{"formula": "the fourth transition state in the aqueous cleavage of the Si-N bond of Si(CH3)(NH2)2-NHSiH3 (a cluster model of SiCN) by HF with H3PO4", "case": "3 further explicit waters, etchant at 1 mol/L, its parts already together, associative path; at this point: Si-N breaks", "xc": "B3LYP-D4/C-PCM", "silicon–nitrogen separation along the bond to the leaving group [angstrom]": 2.662, "absolute value of the imaginary frequency [1/cm]": 97}
{"formula": "intermediate in the aqueous cleavage of the Si-N bond of Si(NH2)(OH)2-NH2 (a cluster model of silicon nitride) by HF2⁻ with NH4⁺", "case": "3 further explicit waters, etchant at 1 mol/L, its parts already together, associative path; at this point: adduct", "xc": "B3LYP-D4/C-PCM", "silicon–nitrogen separation along the bond to the leaving group [angstrom]": 1.977, "Si-F bond length (entering group) [angstrom]": 1.725, "angle between the newly formed bond and the leaving-group bond [deg]": 178}
{"formula": "TS2 for Si–N bond cleavage in SiF₃-N(CH₃)₂ (SiCN cluster model) by aqueous OH⁻", "case": "3 further explicit waters, etchant at 1 mol/L, associative path; at this point: H transfer", "xc": "B3LYP-D4/C-PCM", "silicon–nitrogen separation along the bond to the leaving group [angstrom]": 1.822, "absolute value of the imaginary frequency [1/cm]": 884}
{"formula": "TS1 for hydrolysis of the Si-N bond by water in the silicon nitride cluster Si(NH₂)₂(OH)-NHSiH₃, aqueous", "case": "no further explicit waters, etchant at 1 mol/L, associative path; at this point: Si-O forms and H transfer", "xc": "B3LYP-D4/C-PCM", "silicon–nitrogen separation along the bond to the leaving group [angstrom]": 1.707, "absolute value of the imaginary frequency [1/cm]": 246, "Si-O distance (forming bond) [angstrom]": 2.543, "∠(incoming group···central atom–leaving group) [deg]": 92}
{"formula": "first intermediate in the aqueous cleavage of the Si-N bond of Si(NH2)(OH)2-NH2 (a cluster model of silicon nitride) by F⁻ with NH4⁺", "case": "3 further explicit waters, etchant at 1 mol/L, its parts already together, associative path; at this point: adduct", "xc": "B3LYP-D4/C-PCM", "silicon–nitrogen separation along the bond to the leaving group [angstrom]": 1.755, "Si-F bond length (entering group) [angstrom]": 1.796, "angle between the newly formed bond and the leaving-group bond [deg]": 88}
{"formula": "first transition state (TS1) in the aqueous reaction of F⁻ with SiF₃-NHSi(CH₃)₃ (SiCN model cluster, Si-N scission)", "case": "3 further explicit waters, etchant at 1 mol/L, associative path; at this point: Si-F forms", "xc": "B3LYP-D4/C-PCM", "silicon–nitrogen separation along the bond to the leaving group [angstrom]": 1.654, "absolute value of the imaginary frequency [1/cm]": 38, "Si-F distance (forming bond) [angstrom]": 3.129, "∠(incoming group···central atom–leaving group) [deg]": 65}
{"formula": "the first transition state in the aqueous cleavage of the Si-N bond of Si(OH)3-NHSi(OH)3 (a cluster model of silicon nitride) by HF2⁻ with NH4⁺", "case": "3 further explicit waters, etchant at 1 mol/L, its parts already together, associative path; at this point: Si-F forms", "xc": "B3LYP-D4/C-PCM", "silicon–nitrogen separation along the bond to the leaving group [angstrom]": 1.723, "absolute value of the imaginary frequency [1/cm]": 164, "Si-F distance (forming bond) [angstrom]": 2.239, "∠(incoming group···central atom–leaving group) [deg]": 83}
{"formula": "the third transition state in the aqueous cleavage of the Si-N bond of SiCl(OH)2-NHSiH3 (a cluster model of nitride with leftover Cl) by H2F3⁻", "case": "3 further explicit waters, etchant at 1 mol/L, associative path; at this point: Si-N breaks", "xc": "B3LYP-D4/C-PCM", "silicon–nitrogen separation along the bond to the leaving group [angstrom]": 2.463, "absolute value of the imaginary frequency [1/cm]": 149}
{"formula": "the first intermediate in the aqueous cleavage of the Si-N bond of Si(OH)3-NHSiF3 (a cluster model of silicon nitride) by water (helped by H3PO4)", "case": "3 further explicit waters, etchant at 1 mol/L, associative path; at this point: adduct", "xc": "B3LYP-D4/C-PCM", "silicon–nitrogen separation along the bond to the leaving group [angstrom]": 2.003}
{"formula": "TS2 of the aqueous Si(NH₂)(OH)₂-NH₂ + H2O reaction assisted by H₃PO₄ (Si–N cleavage, cluster model of SiN_x)", "case": "3 further explicit waters, etchant at 1 mol/L, associative path; at this point: 2 H transfers", "xc": "B3LYP-D4/C-PCM", "silicon–nitrogen separation along the bond to the leaving group [angstrom]": 1.761, "absolute value of the imaginary frequency [1/cm]": 681}
{"formula": "second activated complex formed as H₃PO₄ breaks the Si–N bond of Si(NH₂)(OH)₂–NH₂ (a cluster mimicking silicon nitride) in aqueous medium", "case": "3 further explicit waters, etchant at 1 mol/L, associative path; at this point: H transfer", "xc": "B3LYP-D4/C-PCM", "silicon–nitrogen separation along the bond to the leaving group [angstrom]": 1.785, "absolute value of the imaginary frequency [1/cm]": 217}
{"formula": "TS3 (Si–N bond cleavage, Si nitride model cluster SiF₃-NHSiH₃, aqueous OH⁻ etchant)", "case": "2 further explicit waters, etchant at 1 mol/L, associative path; at this point: Si-N breaks and H transfer", "xc": "B3LYP-D4/C-PCM", "silicon–nitrogen separation along the bond to the leaving group [angstrom]": 2.031, "absolute value of the imaginary frequency [1/cm]": 286}
{"formula": "second transition state in the aqueous cleavage of the Si-N bond of Si(NHSiH3)2(NH2)-NH2 (a cluster model of silicon nitride) by HO2⁻ (keeping its O-O bond)", "case": "3 further explicit waters, etchant at 1 mol/L, associative path; at this point: H transfer", "xc": "B3LYP-D4/C-PCM", "silicon–nitrogen separation along the bond to the leaving group [angstrom]": 1.757, "absolute value of the imaginary frequency [1/cm]": 1041}